Computed values

## Ge2HfNi3 in No. 194
SevenNet-0 (machine-learned potential) results
volume per atom: 13.6 Å^3/atom

## zinc oxide in No. 87, (110) facet, 11.6 Å thick
r2SCAN results
computed Eg (direct): 1.822 eV
experimental value: bulk ZnO (P63mc): band gap = 3.44 eV

## CrIr in P4/mmm, (110) surface, 5.6 Å film
PBEsol+SOC results
remark: doubtful: the cells may be in different spin or electronic states, so their differences needn't come from the stated change
surface energy: 3.38 J m-2

## RbCrVCl6, (11-20) film, about 9 Å thick, with F for the outermost Cl
PBEsol results
remark: doubtful: the cells may differ in a second way, such as a distortion that only some of them made, so their differences needn't come from the stated change
electron affinity: 4.05 eV

## In3Se2S2 in Imma
vdW-DF-cx results
electronic density of states near the Fermi level (within about 0.4 eV): 0.310 states/eV per atom

## In2CoNiSb2, (11-20) film, about 9 Å thick ({110} on the underlying cubic axes), with Ag for the outermost Co
HSE06 results
remark: doubtful
workfunction: 4.25 eV

## Mn5Ta4V in No. 123, (101) facet, 5.9 Å thick
PBEsol results
computed band gap: 0.00 eV

## TaNb3C4 in Pm-3m
PET-OMAD-S (machine-learned potential) results
G_Hill: 137.8 GPa
modulus of elasticity (Hill average): 354.8 GPa
maximum zone-centre phonon frequency ω_max of the modelled cell: 590.1 1/cm
energy relative to the composition-weighted average of NbC and TaC in their Fm-3m forms: -3.334 meV/atom
isotropic Poisson ratio (VRH): 0.287
longitudinal wave velocity of the polycrystalline aggregate: 6.944 km/s

## LaPd4Sn2 in P42/mnm, (001) surface, 10.6 Å film
HISS results
remark: doubtful: it includes the strain energy of another functional's geometry
surface energy: 1.35 J m-2

## HfPt4S2Se8 in No. 8
PET-OMat-S (machine-learned potential) results
remark: doubtful: it includes the strain energy of another functional's geometry
formation energy per atom: -0.55 eV per atom

## InSe3Y4 in No. 139
LDA results
formation energy per atom: -1.60 eV per atom

## Ba2Ge3InZn4 in No. 115, Si incorporated on the In sublattice, on 1 of 4 sublattice sites
HSE06 results
ΔE_sub: 0.39 eV

## Al2Cu9Y3 in No. 12, neutral Cu-site vacancy (6-fold site), periodic cell with 28 atoms
LDA results
electronic density of states near the Fermi level (within about 0.4 eV): 0.528 states/eV per atom

## Ga2TeSe in P63mc, sheet, 1 layer
HLE16 results
harmonic mean of the directional hole effective masses: 2.781 m₀

## C7Nb3Ta2Ti2 in No. 8, neutral antisite Ta on the Ti sublattice (site 2 of 2), periodic cell with 42 atoms
r²SCAN+SOC results
electronic density of states near the Fermi level (within about 0.4 eV): 0.318 states/eV per atom

## LaNiRhSn2 in No. 129, (100) facet, 6.6 Å thick
HSE06 results
computed band gap: 0.00 eV